With rev-vdW-DF2//r²SCAN+rVV10, we obtain for HBr on NH2/H-terminated GaN(10-10), one NH2 per top Ga and one H per top N (coverage 1.01 per nm², reacted: split into Br (unbound) and H (on N), 1 Br-H bond opened) (remark: not checked against measurements; other products may be lower) a reactive adsorption energy from the gas (negative if exothermic) of -1.66 eV.

Calculations on an O atom (neighbours In at 2.12 Å (which has 6 O), In at 2.18 Å (6 O), In at 2.27 Å (6 O), In at 2.45 Å (6 O)) in amorphous In-Zn oxide (In:Zn = 1:1) (defect-free, quenched sample 5, 1 eV broadening, energy scale calibrated to ZnO's measured peak) with LAK with a full core hole on r²SCAN geometries (remark: such values missed their lab check; a learned potential made the glass) yield an onset of the O K-edge absorption (where the cross-section reaches 0.25 Mb) of 531.28 eV, a centroid of the O K-edge absorption (over 528 to 548 eV) of 537.94 eV, a peak energy of the O K-edge absorption (1st of 3 peaks) of 533.0 eV, a peak energy of the O K-edge absorption (2nd of 3 peaks) of 537.9 eV and a peak energy of the O K-edge absorption (3rd of 3 peaks) of 539.9 eV.

Calculations on the ligand transfer F* + SiCl3(CH3) → Cl* + SiFCl2(CH3), which hands Cl to a top Hf atom (originally bonded to 6 F) on HfF4(100) surface (1.52 nm² surface cell) with HSE06-D3(BJ)//r²SCAN+rVV10 (remark: not checked against measurements) yield an energy of the most strongly bound state found (relative to the separated reactants) of -1.16 eV and a reaction energy (from the most strongly bound state found to the separated products) of 0.89 eV.

With r2SCAN, we obtain for a Zn atom (bonded to 4 O; 2.66 Å from the defect) at interstitial H (charge +1; as a hydroxyl; nearest metals Zn at 2.2 Å, Zn at 2.3 Å, Zn at 2.5 Å, Zn at 2.7 Å and Zn at 2.7 Å) in amorphous In-Zn-O with In:Zn = 1:3 (remark: such values missed their lab check; a learned potential made the glass) a quadrupole coupling C_Q of ⁶⁷Zn of 21.1 MHz and a field-gradient asymmetry η of 0.69.

Calculations on hydrogen interstitial defect in amorphous In-Ga-Zn oxide of metal composition In:Ga:Zn = 1:3:6 (E_F at CBM, ½H2 as reference state, 154-atom structure no. 3) with HSE06 (remark: a learned potential made the glass; not checked against measurements; includes a lasting rearrangement of the glass) yield a formation energy at the most stable site (charge -1, as a hydroxyl beside two trapped electrons) of 0.44 eV.

With HSE06-D3(BJ)//r²SCAN+rVV10 with a ωB97M-V cluster correction, we obtain for the etch step (*O)3SiF + HF(g) + MeOH(g) → (*O)2SiF2 + *OH + CH3OH(g) (HF breaking the Si-O back bond, with MeOH as the proton's relay) on a-SiO2 surface with OH coverage of 4.1 nm⁻² (at the silicon atom that originally has one 1.58 Å Si-F bond and 1.60, 1.61 and 1.63 Å Si-O bonds, losing the 1.63 Å bond, 1.45 nm² per cell) (remark: r2SCAN+rVV10 missed its lab check on barriers; one patch of a glass that a learned potential made; one site of one small amorphous model; the reference surface relaxed to a lower form; the surface is metastable, as it has a lower form) an activation barrier (from the adsorbed state) of 0.68 eV, a transition-state energy (relative to the separated reactants) of -0.55 eV, a reverse barrier (from the adsorbed products) of 1.45 eV and an overall barrier (largest rise from any state to a later one, desorption included) of 0.71 eV.

Calculations on a free-standing (001) film of 6 cation layers cut from polar orthorhombic (Pca21) Hf0.5Zr0.5O2 (polar axis c, Hf and Zr in alternate planes, with 1 H2O taken up on each face and 1 × (H⁺ taken off on the positive face and H⁺ added on the negative face) per 26 Å² cell) with r²SCAN+rVV10 (remark: not checked against measurements; rough, as the bare film leaves this phase) yield an energy change from the bare film (per cell, taking up H2O, negative if favorable) of -3.026 eV.

With DD-PBE0 on HSE06 geometries, we obtain for C_Si-Ti_Si in 4H-carborundum [No. 186] (4H polytype, charge -1, spin 1/2, on the quasi-cubic site of Si and the quasi-cubic site of Si, about C1 symmetry, nucleus: Si with 4 C at 1.84 to 1.91 Å, 3.01 Å from the atom with the most spin) (remark: rough, as it's sensitive to the k-mesh; the isotropic part lacks core polarization) an isotropic ²⁹Si hyperfine coupling a of -14.3 MHz and an axial ²⁹Si hyperfine coupling b (A∥ = a + 2b) of 0.20 MHz.